At the r2SCAN level, InVTe4 in P2/m (+2.25% biaxial strain in the (001) plane) shows a net magnetic moment of 0.21 μB/atom.
According to PBEsol, Co4Ag in C2 (+6.75% shear strain between [100] and [010]) has a net magnetic moment of 1.30 μB/atom.
At the PBE+U level, Na2CoVF7 in C2/m shows a net magnetic moment of 0.27 μB/atom.
According to revPBE, In2MnSnTe4 in I-42m has a net magnetic moment of 0.00 μB/atom.
At the PBE level, distrontium rhodate in I4/mmm (at 3 GPa) shows a net magnetic moment of 0.15 μB/atom.
According to LDA, VSnTe4 in P2/m (+0.75% shear strain between [100] and [010]) has a net magnetic moment of 0.00 μB/atom.
According to r²SCAN+rVV10, corundum-type vanadium sesquioxide in R-3c has a net magnetic moment of 0.80 μB/atom.
According to PBEsol, NaLaFeTaO6 in F-43m (remark: doubtful) has a net magnetic moment of 0.47 μB/atom.